First-principles data

crystal & case & theory & remark & segregation energy from substitutional solution in bulk copper (negative when the solute is bound) [eV] \\
\hline
Nb-doped Σ3 (111)[1$\bar{1}$0] symmetric tilt grain boundary of fcc Cu & solute on a boundary-plane Cu site, areal density one per 0.66 nm² & r2SCAN meta-GGA & this method missed its lab check & 0.05 \\